Task: estimate the r²SCAN result for cubic Pb2AlOsO6 (space group Fm-3m, No. 225).
Answer: formation energy -1.68 eV/atom

Q: What does r²SCAN give for antiperovskite MgCo3C (space group Pm-3m, No. 221)?
A: The net magnetic moment is 0.00 μB/atom.

Q: What does HSE give for triclinic Li2Hf3O7 (space group P-1, No. 2)?
A: The volume is 12.8 Å³/atom.

Task: estimate the PET-OMat, harmonic, on a structure that the potential relaxed and DFT didn't result for rhombohedral GdPdAs (space group R3m, No. 160).
Answer: lowest optical phonon at Γ (negative if imaginary) by a learned potential 30 cm⁻¹, highest phonon at Γ without the LO shift by a learned potential 203 cm⁻¹, lowest phonon among the waves that double the cell (negative if imaginary) by a learned potential 16 cm⁻¹, most imaginary phonon (negative, or 0 if there is none) by a learned potential 0 cm⁻¹, top of the phonon spectrum by a learned potential 225 cm⁻¹ and mean phonon frequency by a learned potential 116 cm⁻¹

Task: estimate the r²SCAN result for tetragonal Cs3MgH5 (space group I4/mcm, No. 140).
Answer: density 3.22 g/cm³, energy above competing phases -4 meV/atom and cohesive energy 2.03 eV/atom

Task: estimate the optB86b-vdW result for monoclinic IrSeI (space group P21/c, No. 14) (non-spin-polarized).
Answer: volume 23.3 Å³/atom

Q: What does r2SCAN+U give for monoclinic CaMn4O8 (space group Cm, No. 8)?
A: The volume is 11.1 Å³/atom.

Q: What does r2SCAN+U give for tetragonal Cr2TaO6 (space group P42/mnm, No. 136)?
A: The formation energy is -2.59 eV/atom.